First-principles data

According to GGA-PBEsol, a niobium substitutional on rhenium (NbRe) in cubic ReO3 (substitution level 1/8) (remark: doubtful) has a DOS within ~0.4 eV of E_F of 0.243 states/eV per atom.
According to GGA-PBE, a silver substitutional on copper (AgCu) (next to 3 Co and 9 Cu) in trigonal CoCu [P-3m1, no. 164] (16.7% Ag doping) has a DOS within ~0.4 eV of E_F of 0.777 states/eV per atom, a spin polarization around the Fermi energy of -58.01 %, a total spin magnetic moment of the cell of 9.99 μ_B and a maximum local spin moment of 1.764 μ_B.
According to revPBE, TiN has a DOS within ~0.4 eV of E_F of 0.418 states/eV per atom.
At the LDA (VWN) level, monoclinic PtPdNi2Si4 [Pm, no. 6] shows a DOS within ~0.4 eV of E_F of 0.256 states/eV per atom.
According to GGA-PBE, a copper substitutional on aluminum (CuAl) in cubic Al3Zn [Pm-3m, no. 221] (substitution level 1/24) has a DOS within ~0.4 eV of E_F of 0.395 states/eV per atom.
At the optB88-vdW level, neutral nitrogen in an interstitial position (N_i) in cubic CuAu7 [Fm-3m, no. 225] (simulation box of 32 atoms) shows a DOS within ~0.4 eV of E_F of 0.348 states/eV per atom.
According to GGA-PBEsol, monoclinic Zr4Nb2SiCN4 [Cm, no. 8] has a DOS within ~0.4 eV of E_F of 0.454 states/eV per atom.
According to GGA-PBEsol, a neutral C-on-Si antisite (next to 2 C) in Si5C [Imm2] (30-atom cell) has a DOS within ~0.4 eV of E_F of 0.110 states/eV per atom.